Computed values

We ran transition-state theory on optB88-vdW//r²SCAN+rVV10 (no better than guessing on published processes) on the initial uptake of HfCl4 after the inhibitor aniline (100 Pa; a full layer wherever it stays) on adsorbate-free TiN(100) paired with non-crystalline SiO$_{2}$ bearing 4.1 OH per square nanometre (precursor pressure of 10 Pa) (remark: r2SCAN+rVV10 missed its lab check on sticking probabilities; first steps on ideal surfaces, not a film's selectivity; one patch of a glass that a learned potential made; the slab has a lower form; this approach missed its lab check on selectivity; uptake on TiN(100) is rough) and found that its log10 of the uptake rate ratio, TiN(100) versus SiO$_{2}$, 150 °C is -19.1, its log10 of the uptake rate ratio, TiN(100) versus SiO$_{2}$, 250 °C is -16.4 and its log10 of the uptake rate ratio, TiN(100) versus SiO$_{2}$, 350 °C is -14.5.